{"formula": "HfxSi1−xO2 (x = 0.8) on a 4H-SiC substrate", "xc": "r²SCAN with hybrid band edges", "remark": "a learned potential made the glass; this method failed a lab check: barrier for electrons", "conduction band discontinuity (insulator minus the semiconductor) [eV]": 1.254}
{"formula": "bcc W(100) covered by tetragonal LaOCl(001)", "xc": "r²SCAN+rVV10", "remark": "carriers leaked into the film; an idealized interface; this method failed its lab check", "inverse interfacial capacitance density in the optical limit [m²/F]": -2.6, "ΔEOT in the optical (ion-clamped) limit [Å]": -0.9}
{"formula": "monoclinic LuTaO4(010) covered by fluorite-type NiSi2(111)", "xc": "r²SCAN+rVV10", "minimum interfacial distance [Å]": 1.77, "interface dipole [eV]": 1.16}
{"formula": "film of CrPb on Al2O3", "xc": "DFT-r2SCAN", "remark": "a learned potential made the glass; this method failed a lab check: effective work function on HfO₂", "effective work function (EWF) [eV]": 4.324}
{"formula": "film of crystalline Cr3Be on Al2O3", "xc": "r²SCAN with HSE06 band edges", "remark": "a learned potential made the glass; doubtful", "hole Schottky barrier [eV]": 3.998}
{"formula": "tetragonal ScPO4(110) covered by rhombohedral PdCoO2(0001)", "xc": "r²SCAN+rVV10", "remark": "this method failed a lab check: work of separation", "ideal work of separation [J m⁻²]": 1.71}
{"formula": "amorphous AlDyO3 on 4H-SiC", "xc": "r²SCAN with hybrid band edges", "remark": "a learned potential made the glass; 4f levels left out", "valence band discontinuity (barrier for holes from the semiconductor into the insulator) [eV]": 2.499}
{"formula": "crystalline HfTi on amorphous Al2O3 with 7 O/nm² between them", "xc": "r²SCAN with HSE06 band edges", "remark": "a learned potential made the glass; doubtful", "hole Schottky barrier [eV]": 4.94}
{"formula": "film of crystalline TaVN2 on HfO2", "xc": "r²SCAN with HSE06 band edges", "remark": "a learned potential made the glass; doubtful", "hole Schottky barrier [eV]": 4.356}
{"formula": "crystalline Hf3Pd on amorphous ZrO2", "xc": "r²SCAN with HSE06 band edges", "remark": "a learned potential made the glass; doubtful", "hole Schottky barrier [eV]": 4.272}
{"formula": "tetragonal Ga2AsP(100) [zincblende (110)] covered by CsCl-type ThTe(110)", "xc": "r²SCAN+rVV10", "remark": "this method failed a lab check: work of separation", "ideal work of separation [J m⁻²]": 1.84}
{"formula": "tetragonal ZrO2(101) covered by tetragonal Th2N2Te(101)", "xc": "r²SCAN+rVV10", "ideal work of separation [J m⁻²]": 0.90, "minimum interfacial distance [Å]": 2.02, "interface dipole [eV]": -1.63}
{"formula": "Mo(110) on MgF2(100) (rutile structure)", "xc": "r²SCAN+rVV10 with HSE06 band edges", "electron Schottky barrier [eV]": 2.68}
{"formula": "cubic Si(100) covered by cubic ScPd3(100)", "xc": "r²SCAN+rVV10", "minimum interfacial distance [Å]": 2.37, "interface dipole [eV]": -0.40}
{"formula": "Rh2Sn/AlGaN2(000-1) metal-semiconductor junction", "xc": "DFT-r2SCAN", "interfacial energy [J m⁻²]": 1.97}
{"formula": "Nb(110) on MgO(110) (rock salt structure)", "xc": "r²SCAN+rVV10", "interfacial spacing d [Å]": 2.19}